crystal, case, method, result
third transition state in the aqueous cleavage of the Ge-H bond of Ge(OH)3-H by F⁻, "3 further explicit waters, etchant at 1 mol/L, associative path; at this point: 2 H transfers", ωB97M-V/SMD//B3LYP-D4, IAO net charge q(Ge) of the central atom 1.82 e; leaving H atom charge (IAO) -0.48 e
the third transition state in the aqueous oxidation of the Ge-Si bond of Ge(SiH3)3-SiH3 (a cluster model of SiGe) by HO2⁻, "3 further explicit waters, etchant at 1 mol/L, multistep oxidation; at this point: Ge-O forms and O-O breaks", ωB97M-V/SMD//B3LYP-D4, IAO net charge q(Ge) of the central atom -0.57 e; leaving Si atom charge (IAO) 1.03 e; Wiberg bond index of the forming Ge–O bond 0.11